Computed values

According to r2SCAN+rVV10, tetragonal Ba1 Sn1 Te4 Tl2 [No. 122] has a shear modulus G of 11 GPa and a Young's modulus E of 30 GPa.

According to r2SCAN+rVV10, monoclinic In3 Sb1 Te3 [No. 8] (temperature: 300) has a phonon thermal conductivity along the c axis at 300 K from r2SCAN Boltzmann transport calculations of 1.25 W m⁻¹ K⁻¹.

At the phonons alone in r2SCAN, at 300 K level, hexagonal Ni2 Sb1 Te2 [No. 194] shows an electronic mean free path ℓ at T = 300 K calculated with r²SCAN of 7.7 nm.

According to HSE06, BaY2Be2As4 [R-3m] has a computed minimum direct energy gap of 1.10 eV.

At the r2SCAN level, cubic Ta7 W1 [No. 200] shows a cell volume per atom of 18.1 Å³ per atom.

According to r2SCAN, orthorhombic O8 Pt2 Sn1 Zn2 [No. 36] has a κL along a at 300 K (BTE, r2SCAN) of 14.86 W m⁻¹ K⁻¹, a κ_lat,b (300 K, BTE, r2SCAN) of 11.97 W m⁻¹ K⁻¹, a phonon thermal conductivity along the c axis at 300 K from r2SCAN Boltzmann transport calculations of 5.20 W m⁻¹ K⁻¹, a Λ50 at 300 K (phonon BTE, r2SCAN) of 80.9 nm, an isotropic average of the lattice thermal conductivity tensor at 300 K without isotopic disorder (phonon Boltzmann equation, r2SCAN meta-GGA) of 10.82 W m⁻¹ K⁻¹ and a proportion of heat-carrying phonon scattering due to four-phonon interactions in an r2SCAN BTE calculation at 300 K of 7.2 %.

At the r2SCAN, Reuss's bound at 300 K level, cubic Al8 Hf1 Ir16 Sc7 [No. 225] shows a Reuss bulk modulus KR at 300 K (r2SCAN) of 207.6 GPa.

At the Boltzmann equation in PET-MAD, on a structure that the potential relaxed and DFT didn't level, monoclinic Ca1 Cu5 K5 O6 [No. 12] (temperature: 300) shows an average κL at 300 K (MLIP, BTE) of 1.86 W m⁻¹ K⁻¹, a BTE-calculated κ_latt in the direction of easiest heat flow at 300 K (ML interatomic potential) of 2.26 W m⁻¹ K⁻¹, a lowest directional lattice thermal conductivity at 300 K from the Boltzmann transport equation with a machine-learning interatomic potential of 1.49 W m⁻¹ K⁻¹, a κph anisotropy ratio (max/min, 300 K, MLFF + BTE) of 1.51, an isotropic average of κl at 300 K in the absence of isotopic disorder (MLFF-based Boltzmann transport calculation) of 1.86 W m⁻¹ K⁻¹ and a mean relative phonon linewidth at 300 K (BTE, machine-learning potential) of 2.73 %.

According to Meep, on r2SCAN, tetragonal Al2 Os1 Re2 [No. 139] has a contrast of the reticle's dense line/space pattern of 94.5 % and a reticle-induced offset in best focus between two pitches of 7.0 nm.

At the r2SCAN+rVV10 level, monoclinic Al1 Cu1 Ge1 N4 Si1 [No. 7] shows a computed bandgap energy of 1.80 eV.

At the r2SCAN level, tetragonal Ga2 N4 Si1 Zn1 [No. 121] (temperature: 300, grain: 20) shows a κL along the highest-κ direction at 300 K (r2SCAN, BTE) of 74.20 W m⁻¹ K⁻¹, an isotropic average of the lattice thermal conductivity tensor at 300 K without isotopic disorder (phonon Boltzmann equation, r2SCAN meta-GGA) of 80.01 W m⁻¹ K⁻¹, a proportion of heat-carrying phonon scattering due to four-phonon interactions in an r2SCAN BTE calculation at 300 K of 3.1 %, a Λ50 at 300 K (phonon BTE, r2SCAN) of 405.0 nm, a κL along a at 300 K (BTE, r2SCAN) of 74.20 W m⁻¹ K⁻¹ and a κ_lat,b (300 K, BTE, r2SCAN) of 74.20 W m⁻¹ K⁻¹.

At the r2SCAN+rVV10 level, hexagonal Al2 Hf1 Te4 [No. 194] shows a crystallographic density Dx of 5.94 g cm⁻³, an energy relative to competing phases of 152 meV/atom, a cohesive energy of the solid of 3.99 eV atom⁻¹ and a density of states at the Fermi level of 0.19 per eV per atom.